First-principles data

When C on Al's site next to Ca on Al's site in alpha-Al2O3 (R-3c) (charge -1, spin 1/2, about C1 symmetry, nucleus: Al with 6 O at 1.80 to 2.10 Å, 3.16 Å from the atom with the most spin) is calculated with HSE06 hybrid DFT (remark: the isotropic part lacks core polarization), the a$_{iso}$(²⁷Al) is 15.0 MHz and the ²⁷Al anisotropic hyperfine constant b (A∥ = a + 2b) is 1.67 MHz.
When a pair made of a missing Al atom and substitutional Si on the Al site (v$_{Al}$–Si$_{Al}$) in AlN (aluminum nitride) (charge +1, spin 3/2, about C1 symmetry, nucleus: Al with 4 N at 1.87 to 1.89 Å, 4.64 Å from the atom with the most spin) is calculated with HSE06 hybrid DFT (remark: the ground state is unsure; the isotropic part lacks core polarization), the a$_{iso}$(²⁷Al) is -9.46 MHz and the ²⁷Al anisotropic hyperfine constant b (A∥ = a + 2b) is 0.31 MHz.